With GGA-PBEsol, we obtain for hexagonal KLuO₂ (No. 194) (at 20 GPa) a volume of 13 Å³/atom.
With r²SCAN, we obtain for Gd3Sn7 (Cmmm) a formation energy of -0.5 eV/atom.
With PET-OMAD-S (machine-learned potential), we obtain for hexagonal TiPd₂Al (No. 194) a bulk modulus of 156 GPa.
With r2SCAN+SOC, we obtain for tetragonal Hf₂FeIr₂NiAl₂ (No. 115) a density of states within about 0.2 eV of the Fermi level of 0.430 states/eV per atom and a largest orbital moment on one atom, in size of 0.010 μB.